DFT results

We ran MACE-MPA-0 (machine-learned potential) on V2CrMo3Mn6 (I4mm) and found that its volume is 13 Å3/atom. When Nb8Fe (I4/mmm) is calculated with r2SCAN, the volume is 17 Å3/atom. When Nb3TiSi2Sn2 (P-6m2) is calculated with PET-OMat-S (machine-learned potential), the volume is 19 Å3/atom. We ran PET-OMat-S (machine-learned potential) on In2BiSe (Fd-3m) and found that its volume is 29 Å3/atom.